{"formula": "Au (gold)", "case": "under 6 GPa", "xc": "MS2", "density of electronic states g(E) within roughly 0.2 eV on either side of the Fermi level [states/eV per atom]": 0.275, "Fermi velocity averaged over the Fermi surface [10⁵ m/s]": 13.66}